Calculated properties

DFT-LDA run on KLaTi2O6 in Amm2, no. 38 (remark: doubtful: it includes the strain energy of another functional's geometry) finished: E_f = -3.4 eV/atom